Compound; Symmetry; System; Method; Result; lab value
SnCdO3; R-3c, no. 167; -; SevenNet-0+D3(BJ) (machine-learned potential); "elastic tensor component C44 63.15 GPa; ν_VRH 0.324; longitudinal sound speed in the polycrystalline material 5.872 km/s; transverse acoustic velocity v_T in polycrystalline form 2.994 km/s; Debye temperature from elastic constants 429.0 K"; SnCdO3 (perovskite structure, Pnma): longitudinal speed of sound 6.33 km/s (polycrystal), transverse speed of sound 3.38 km/s (polycrystal)
MgPt8; I4/mmm; -; GFN1-xTB (tight binding); "elastic tensor component C44 46.03 GPa; ν_VRH 0.407; longitudinal sound speed in the polycrystalline material 3.356 km/s; transverse acoustic velocity v_T in polycrystalline form 1.331 km/s; Debye temperature from elastic constants 178.1 K"; -
GaInB2N4; P3m1, no. 156; -; MACE-MPA-0 (machine-learned potential); "elastic tensor component C44 39.53 GPa; ν_VRH 0.358; Vickers hardness (empirical model) 10.37 GPa; longitudinal sound speed in the polycrystalline material 7.308 km/s; transverse acoustic velocity v_T in polycrystalline form 3.441 km/s; Debye temperature from elastic constants 546.6 K"; -
AuK2Cs3As2; R-3m, no. 166; -; PET-OMat-S (machine-learned potential); "elastic tensor component C44 5.45 GPa; ν_VRH 0.291; longitudinal sound speed in the polycrystalline material 2.403 km/s; transverse acoustic velocity v_T in polycrystalline form 1.304 km/s; Debye temperature from elastic constants 128.8 K"; -
W2ZnNd2Pb2O12; R-3, no. 148; -; MACE-MPA-0+D3(BJ) (machine-learned potential); "elastic tensor component C44 52.17 GPa; ν_VRH 0.315; longitudinal sound speed in the polycrystalline material 4.615 km/s; transverse acoustic velocity v_T in polycrystalline form 2.399 km/s; Debye temperature from elastic constants 338.3 K"; -
PdNiYb2Sb2; P-4m2, no. 115; lattice fixed to that of Yb2PdPtSb2; SevenNet-l3i5 (machine-learned potential); "elastic tensor component C44 13.16 GPa; ν_VRH 0.337; longitudinal sound speed in the polycrystalline material 3.008 km/s; transverse acoustic velocity v_T in polycrystalline form 1.493 km/s; Debye temperature from elastic constants 172.3 K"; -
CoPd4Zn; P4/mmm; -; PET-OMat-S (machine-learned potential); "elastic tensor component C44 85.15 GPa; ν_VRH 0.333; longitudinal sound speed in the polycrystalline material 4.664 km/s; transverse acoustic velocity v_T in polycrystalline form 2.331 km/s; Debye temperature from elastic constants 320.3 K"; -
AgV7; I4/mmm, no. 139; -; PET-OMAD-S (machine-learned potential); "elastic tensor component C44 23.76 GPa; ν_VRH 0.402; longitudinal sound speed in the polycrystalline material 5.511 km/s; transverse acoustic velocity v_T in polycrystalline form 2.236 km/s; Debye temperature from elastic constants 317.5 K"; -
Ca3STe2; P-3m1, no. 164; -; SevenNet-0 (machine-learned potential); "elastic tensor component C44 24.45 GPa; ν_VRH 0.284; longitudinal sound speed in the polycrystalline material 4.298 km/s; transverse acoustic velocity v_T in polycrystalline form 2.362 km/s; Debye temperature from elastic constants 253.2 K"; -
ordered Sn0.5Ge0.25Si0.25; R-3m, no. 166; -; PET-OMat-S (machine-learned potential); "elastic tensor component C44 23.82 GPa; ν_VRH 0.265; Vickers hardness (empirical model) 3.900 GPa; longitudinal sound speed in the polycrystalline material 4.081 km/s; transverse acoustic velocity v_T in polycrystalline form 2.309 km/s; Debye temperature from elastic constants 248.9 K"; -
TaMo3; Fm-3m; -; r2SCAN meta-GGA; "elastic tensor component C44 90.14 GPa; ν_VRH 0.312; longitudinal sound speed in the polycrystalline material 5.809 km/s; transverse acoustic velocity v_T in polycrystalline form 3.037 km/s; Debye temperature from elastic constants 399.9 K"; -
Gd4Rb3CsSe8; R-3m, no. 166; -; r2SCAN meta-GGA; "elastic tensor component C44 23.05 GPa; largest local magnetic moment (spin contribution) 7.024 Bohr magnetons; ν_VRH 0.247; longitudinal sound speed in the polycrystalline material 3.573 km/s; transverse acoustic velocity v_T in polycrystalline form 2.072 km/s; Debye temperature from elastic constants 215.7 K"; -